crystal; case; functional; remark; O 1s binding energy shift without final-state effects, relative to the O average in the defect-free film [eV]; initial-state O 1s core-level binding energy shift relative to the same atom in the defect-free structure [eV]
low-density a-InGaZnO4 model with ρ = 5.53 g·cm⁻³; "O atom (bonded to 2 Ga and 1 Zn; 3.80 Å from the defect) at an O vacancy holding two H (charge +2; as one H on metal and a hydroxyl; the missing O was bonded to 2 In and 2 Zn; nearest metals In at 1.9 Å, In at 2.1 Å, Zn at 2.4 Å, Zn at 3.1 Å and Ga at 3.6 Å)"; r²SCAN; "not checked against measurements; a learned potential made the glass; without the cell's charged background, about 0.2 eV higher per unit of positive charge; with the core hole its sign may differ"; 0.29; -0.05